Simulation summary

compound	symmetry	system	functional	remark	result
Al2NiSr	R3m	substitutional silver impurity at the nickel site, Ag doping level: 25%	DFT (PBEsol)	-	density of states within about 0.4 eV of the Fermi level 0.560 states/eV per atom
Sn2YZn(100) slab	P4/nmm	8.6 Å thick	HSE06 hybrid DFT	doubtful: it includes the strain energy of another functional's geometry	surface energy 0.93 J/m2
GeI2La2	R-3m	ultrathin sheet, 2 monolayers	r2SCAN+D3(BJ)-ATM	-	cleavage energy 0.18 J/m2
K5CoSeO2	P4/mmm	neutral Co vacancy, 36-atom cell	EV93	-	net spin moment of the cell 7.001 μB; largest spin moment on one atom 1.955 μB